Calculated properties

YAlO2S [P4mm] was studied in HSE06, where its minimum optical phonon frequency ω_min at the Γ point (imaginary modes negative) equals 207.2 1/cm.
V2GaC [R3m] was studied in r2SCAN, where its basal-plane ρe-ph at 300 K equals 14.40 micro-ohm cm, its phonon-limited resistivity along the c axis at 300 K equals 67.41 micro-ohm cm, its electron-phonon coupling constant λ equals 0.295 and its mean free path le of conduction electrons at 300 K equals 6.728 nm.
orthorhombic ScPt2In [Cmcm] was studied in mBEEF, where its density of states N(E) averaged over approximately EF ± 0.2 eV equals 0.449 states/eV per atom.
Within PET-OMat-S (machine-learned potential), orthorhombic Zn5Hg2S6Se [Imm2] is found to have a formation energy of -0.60 eV/atom.
monoclinic SrAu2Sn2 [P21/m] was studied in PBEsol, where its minimum optical phonon frequency ω_min at the Γ point (imaginary modes negative) equals 30.58 1/cm.
Within SevenNet-l3i5 (machine-learned potential), cubic silver tetracyanoborate (AgBC4N4) [P-43m] (-1% [001] uniaxial strain) is found to have a strain energy per atom of 0.052 meV atom⁻¹ and a uniaxial stress σ (positive in tension) of -0.085 GPa.
Within PBEsol, monoclinic Zn2CdHgS3Se [Pm] (+2.4% biaxial strain in (001), no Poisson relaxation) (remark: without LO-TO splitting) is found to have a highest optical phonon frequency at Γ of 290 1/cm.
Within PBEsol, TiNb2Ni2Ru [I4/mmm] is found to have a speed of sound (shear waves, polycrystal) of 2.747 km s⁻¹ and a Debye temperature from elastic wave velocities of 381.5 K.
Within mBJ, tetragonal ScGaAl2N4 [P4mm] is found to have a hole effective mass (harmonic mean over directions) of 0.427 m₀.
orthorhombic Na2PtP2 [Cmcm] was studied in PET-OMAD-S (machine-learned potential), where its isotropic shear modulus μ (Hill approximation) equals 10.74 GPa, its E_Hill equals 28.63 GPa, its ν_VRH equals 0.333, its longitudinal sound speed in the polycrystalline material equals 2.980 km s⁻¹, its speed of sound (shear waves, polycrystal) equals 1.490 km s⁻¹ and its Debye temperature from elastic wave velocities equals 180.9 K.
Within HSE06, trigonal MnRu3Ga2 [P-3m1] (lattice parameters set to MnNi3Ga2 values) is found to have a minimum optical phonon frequency ω_min at the Γ point (imaginary modes negative) of 165.9 1/cm.
Within rVV10, Ti2ZrS4Se2 [P3m1] (+0.5% biaxial strain in the (0001) plane) (remark: without LO-TO splitting) is found to have a highest optical phonon frequency at Γ of 336 1/cm.